Calculated properties

We ran SOGGA on Tl₂NbBr₄I₂ (#139) and found that its E_form is -0.86 eV atom⁻¹.
When LaCN₂Cl (#11) (biaxially strained by -1.2% in the (001) plane) is calculated with PBEsol, the strain energy per atom is 3.069 meV/atom and the direction-averaged in-plane stress σ_ip (positive for tension) is -2.537 GPa.
When Ag2PtCu4Al3 (P3m1) is calculated with EAM (force field), the C11 is 81.64 GPa, the C12 is 120.3 GPa, the C13 is 75.10 GPa, the C33 is 133.8 GPa and the C44 is -14.11 GPa.
When PH₄Br (#129) is calculated with GLLB-SC, the harmonic average of the effective mass of holes over crystal directions is 2.652 mₑ.
When the Ba-Pb compound BaPb₂ (#164) is calculated with SG4, the E_form is -0.46 eV atom⁻¹.
When the Ir-Pt-Al compound IrPt₄Al₅ (#123) is calculated with HSE06, the lowest ω_opt(Γ) (< 0 if imaginary) is 41.65 cm-1.
When the Hf-W-Pt compound Hf₂WPt (#123) is calculated with rSCAN, the E_form is -0.59 eV atom⁻¹.
When indium gallium aluminum arsenide (In₄GaAlAs₆) (#8) (biaxially strained by +0.8% in the (001) plane) is calculated with r²SCAN, the calculated minimum direct band gap is 0.332 eV.
When Mo₂Pt₂S₅Te₃ (#156) is calculated with LDA, the density of states N(E) averaged over approximately E_F ± 0.4 eV is 0.461 states/eV per atom.
When hafnium platinum telluride (HfPtTe₄) (#10) is calculated with r2SCAN+D3(BJ), the density of states N(E) averaged over approximately E_F ± 0.2 eV is 0.258 states/eV per atom.
We ran PBEsol on the Sc-Ti-Cu-In compound ScTiCu₄In₂ (#123) (P4/mmm chemical order, 33% hetero-pairs) and found that its volume per atom is 15.7 Å^3/atom.
We ran LDA on Si₅C₃ (#115) (remark: doubtful) and found that its density of states N(E) averaged over approximately E_F ± 0.2 eV is 0.239 states/eV per atom.
We ran DD-r2SCANH on Zr₄Se₂TeS₅ (#8) and found that its calculated minimum direct band gap is 1.029 eV.
When gallium sulfide (Ga₂S₃) (#109) (+1% uniaxial deformation along [001]) is calculated with mTASK, the electron effective mass is 0.66 mₑ.
When Zr3TiPt4Pd8 (I4/mmm) is calculated with PBEsol, the E_form is -0.89 eV atom⁻¹.
We ran LDA on B8 BaO and found that its electron effective mass is 0.51 mₑ. Experimentally, BaO (phase not stated) has an electron mass of 0.59 m_e (600 K, Hall mobility).
We ran PBEsol on Ir2Ni2Ge3Si (Pm) (+3% biaxial strain in the (010) plane) and found that its volume per atom is 14.4 Å^3/atom.
We ran PBEsol on the Nb-V-Ru compound Nb₂V₃Ru₃ (#65) and found that its density of states N(E) averaged over approximately E_F ± 0.2 eV is 0.858 states/eV per atom.
We ran PET-OMAD-S (machine-learned potential) on CdZrO3 (Pnma) and found that its volume per atom is 12.5 Å^3/atom.
We ran EAM (force field) on the Co-Pt compound Co₇Pt (#225) (biaxially strained by +2% in the (001) plane) and found that its volume per atom is 11.5 Å^3/atom.
When strontium bismuth oxide (SrBi₂O₆) (#162) (P = 2.5 GPa) is calculated with HSE06, the calculated band gap is 2.95 eV. When SrBi2O6 (P-31m) at ambient pressure is measured, the optical gap is 2.0 eV (diffuse reflectance).
We ran HSE06+D3 on CH3F (P21/c) and found that its electron effective mass is 1.06 mₑ.
We ran HSE06+D3 on OsO4 (I-42m) (at 1 GPa) and found that its electron effective mass is 1.75 mₑ.
When calomel (HgCl) is calculated with r2SCAN+rVV10, the electron effective mass is 0.58 mₑ.